HSE06 with spin–orbit coupling run on cesium tribromide in Pnma, positive charge carriers (holes) finished: (PF/τ)_max (300 K) = 10 ×10¹⁰ W/(m K² s), (PF/τ)_max (600 K) = 11 ×10¹⁰ W/(m K² s), (PF/τ)_max (900 K) = 9.8 ×10¹⁰ W/(m K² s)
r2SCAN run on RbVO2(SO4)·3H2O in P21 finished: static relative permittivity = 6.2